barium nickel silicide (BaNi$_2$Si$_2$) in I4/mmm, no. 139 | r²SCAN+rVV10 | net magnetic moment μ 0.00 Bohr magnetons per atom